At the r²SCAN+D3(BJ)-ATM level, a zirconium dopant on a tantalum site in VTaC₂ (P4/mmm) (1 of 8 replaced) shows an electronic DOS in a window of about ±0.4 eV centered on the Fermi energy of 0.470 states/eV per atom.
At the r²SCAN level, TiNi2Al (Fm-3m) shows an electronic DOS in a window of about ±0.4 eV centered on the Fermi energy of 0.736 states/eV per atom.
At the r²SCAN level, Ti substituting for V in VWN2 (Pmm2) (1 in 8) shows an electronic DOS in a window of about ±0.4 eV centered on the Fermi energy of 0.412 states/eV per atom.
According to GGA-PBEsol, ordered Zr₀.₅Ti₀.₅Si (Pmc2₁) has an electronic DOS in a window of about ±0.4 eV centered on the Fermi energy of 0.372 states/eV per atom.
According to rev-vdW-DF2, N substituting for Se (next to 3 W) in TaWSe2Te2 (P3m1) (under +2% of biaxial strain in the (0001) plane, 25% N) has an electronic DOS in a window of about ±0.4 eV centered on the Fermi energy of 0.456 states/eV per atom.
According to GGA-PBEsol, a nickel dopant on a cobalt site in Co₂Cu (P3̄m1) (1 of 18 replaced) has an electronic DOS in a window of about ±0.4 eV centered on the Fermi energy of 0.838 states/eV per atom, a spin polarization around the Fermi energy of -59.06 %, a net spin magnetic moment per cell of 28.12 Bohr magnetons and a largest local spin magnetic moment μ_spin of 1.681 Bohr magnetons.
At the GGA-PBEsol level, a neutral O vacancy in InCu3O2 (R-3m) (24-atom cell) (remark: doubtful: the average over energy may be far from the value at the Fermi level itself, and can even change the other way) shows an electronic DOS in a window of about ±0.4 eV centered on the Fermi energy of 0.121 states/eV per atom.
At the GGA-PBE level, an oxygen dopant on a nitrogen site (site 1 of 3) in ordered Hf₀.₂Zr₀.₈N (C2/m) (1 of 15 replaced) shows an electronic DOS in a window of about ±0.4 eV centered on the Fermi energy of 0.327 states/eV per atom.